r2SCAN on HSE06 geometries predicts that Tc on Al's site in α-Al2O3 (space group R-3c) (charge -1, spin 1/2, about C3 symmetry) has a combined contribution of all aluminum atoms to the net spin magnetisation of 0.02 electrons, a combined contribution of all oxygen atoms to the net spin magnetisation of 0.17 electrons and a combined contribution of all technetium atoms to the net spin magnetisation of 0.82 electrons.